{"formula": "GaBSi4P2", "sg": "I-4, tetragonal", "xc": "HSE06", "polycrystalline shear wave velocity [km/s]": 5.128, "Debye temperature from elastic constants [K]": 650.0}
{"formula": "Cs2InBr3Cl2", "sg": "Cm, monoclinic", "xc": "SG4", "polycrystalline shear wave velocity [km/s]": 0.842, "Debye temperature from elastic constants [K]": 82.02}
{"formula": "LaYCo2", "sg": "Amm2, orthorhombic", "xc": "PBEsol", "polycrystalline shear wave velocity [km/s]": 1.680, "Debye temperature from elastic constants [K]": 206.7}
{"formula": "Mg2Cd2Zn4Te3Se5", "sg": "Pm, monoclinic", "xc": "PET-OMat-S+D3(BJ) (machine-learned potential)", "polycrystalline shear wave velocity [km/s]": 1.881, "Debye temperature from elastic constants [K]": 209.2}
{"formula": "AgSbS2", "sg": "Pnma, orthorhombic", "xc": "PBEsol", "polycrystalline shear wave velocity [km/s]": 1.674, "Debye temperature from elastic constants [K]": 197.9}
{"formula": "Nb2Pt2Ag5Pd3", "sg": "Cm, monoclinic", "xc": "PET-MAD-S 1.6 (machine-learned potential)", "polycrystalline shear wave velocity [km/s]": 1.854, "Debye temperature from elastic constants [K]": 244.8}
{"formula": "Ca2Y4AlGaO2", "sg": "I4/mmm, tetragonal", "xc": "HISS", "polycrystalline shear wave velocity [km/s]": 3.683, "Debye temperature from elastic constants [K]": 439.0}
{"formula": "TiNb5Rh4Cu4Al2", "sg": "Fmm2, orthorhombic", "xc": "PET-OMAD-S (machine-learned potential)", "polycrystalline shear wave velocity [km/s]": 2.318, "Debye temperature from elastic constants [K]": 317.7}
{"formula": "Co3IrIn8", "sg": "P422, tetragonal", "xc": "MACE-MPA-0 (machine-learned potential)", "polycrystalline shear wave velocity [km/s]": 2.115, "Debye temperature from elastic constants [K]": 260.2}
{"formula": "ZrTi3Ta2Ge4", "sg": "Amm2, orthorhombic", "xc": "PET-OMat-S (machine-learned potential)", "polycrystalline shear wave velocity [km/s]": 3.190, "Debye temperature from elastic constants [K]": 410.9}
{"formula": "IrCo3Ni2", "sg": "P3m1", "xc": "PBEsol", "polycrystalline shear wave velocity [km/s]": 3.162, "Debye temperature from elastic constants [K]": 468.1}
{"formula": "LaLu7Si8O28", "sg": "P1", "xc": "PBEsol", "polycrystalline shear wave velocity [km/s]": 3.281, "Debye temperature from elastic constants [K]": 478.8}
{"formula": "YRhZn3Cd", "sg": "R3m, rhombohedral", "xc": "r²SCAN", "polycrystalline shear wave velocity [km/s]": 2.569, "Debye temperature from elastic constants [K]": 332.5}
{"formula": "TaNb3Au8", "sg": "Immm", "xc": "PET-OMat-S (machine-learned potential)", "polycrystalline shear wave velocity [km/s]": 2.016, "Debye temperature from elastic constants [K]": 259.7}
{"formula": "Sc2AgAuSn2S8", "sg": "Imm2", "xc": "MACE-MPA-0+D3(BJ) (machine-learned potential)", "polycrystalline shear wave velocity [km/s]": 2.007, "Debye temperature from elastic constants [K]": 242.6}
{"formula": "ZnCdHg2S3Se", "sg": "Pm", "xc": "Stillinger-Weber (force field)", "polycrystalline shear wave velocity [km/s]": 2.096, "Debye temperature from elastic constants [K]": 240.7}
{"formula": "Rh5CoAl4", "sg": "P4/mmm, tetragonal", "xc": "r²SCAN", "polycrystalline shear wave velocity [km/s]": 3.459, "Debye temperature from elastic constants [K]": 486.8}
{"formula": "Co4Pt5Ni4", "sg": "I4/m", "xc": "PBEsol", "polycrystalline shear wave velocity [km/s]": 2.632, "Debye temperature from elastic constants [K]": 378.9}
{"formula": "Ni3PtSi4Ge4", "sg": "I4/mmm, tetragonal", "xc": "MACE-MPA-0 (machine-learned potential)", "polycrystalline shear wave velocity [km/s]": 2.247, "Debye temperature from elastic constants [K]": 302.5}
{"formula": "Pd7CuAu", "sg": "Cm, monoclinic", "xc": "PET-OMAD-S (machine-learned potential)", "polycrystalline shear wave velocity [km/s]": 1.883, "Debye temperature from elastic constants [K]": 259.9}
{"formula": "Pd7PtSn", "sg": "Fmm2, orthorhombic", "xc": "SevenNet-l3i5 (machine-learned potential)", "polycrystalline shear wave velocity [km/s]": 1.900, "Debye temperature from elastic constants [K]": 253.2}
{"formula": "BaMgAuSiGe", "sg": "C2221, orthorhombic", "xc": "PET-MAD-S 1.6 (machine-learned potential)", "polycrystalline shear wave velocity [km/s]": 2.458, "Debye temperature from elastic constants [K]": 286.5}
{"formula": "AlIn5P2As3Sb", "sg": "Pm, monoclinic", "xc": "r²SCAN", "polycrystalline shear wave velocity [km/s]": 2.489, "Debye temperature from elastic constants [K]": 273.6}
{"formula": "La2YScO6", "sg": "P-6m2, hexagonal", "xc": "PBEsol", "polycrystalline shear wave velocity [km/s]": 2.909, "Debye temperature from elastic constants [K]": 363.2}
{"formula": "Bi4STe4Se", "sg": "Cm, monoclinic", "xc": "GFN1-xTB (tight binding)", "polycrystalline shear wave velocity [km/s]": 1.717, "Debye temperature from elastic constants [K]": 189.5}
{"formula": "Ag4PtCu3", "sg": "C2/m, monoclinic", "xc": "PET-OMat-S (machine-learned potential)", "polycrystalline shear wave velocity [km/s]": 1.795, "Debye temperature from elastic constants [K]": 242.2}
{"formula": "CdBe2HgTe4", "sg": "I-42m, tetragonal", "xc": "PBEsol", "polycrystalline shear wave velocity [km/s]": 1.888, "Debye temperature from elastic constants [K]": 207.5}
{"formula": "Nb2Mn3Al", "sg": "P63/mmc, hexagonal", "xc": "PBEsol", "polycrystalline shear wave velocity [km/s]": 2.780, "Debye temperature from elastic constants [K]": 393.7}
{"formula": "Cu2CdGeSe2S2", "sg": "Fmm2", "xc": "MACE-MPA-0 (machine-learned potential)", "polycrystalline shear wave velocity [km/s]": 2.066, "Debye temperature from elastic constants [K]": 246.1}
{"formula": "AuCu4Mg2Zn2", "sg": "Imm2", "xc": "SevenNet-l3i5 (machine-learned potential)", "polycrystalline shear wave velocity [km/s]": 1.696, "Debye temperature from elastic constants [K]": 233.9}
{"formula": "NbV2Ir5", "sg": "Amm2, orthorhombic", "xc": "r²SCAN", "polycrystalline shear wave velocity [km/s]": 3.080, "Debye temperature from elastic constants [K]": 421.2}
{"formula": "Ca8Mg5Zn", "sg": "Cmmm, orthorhombic", "xc": "MACE-MPA-0 (machine-learned potential)", "polycrystalline shear wave velocity [km/s]": 2.604, "Debye temperature from elastic constants [K]": 271.0}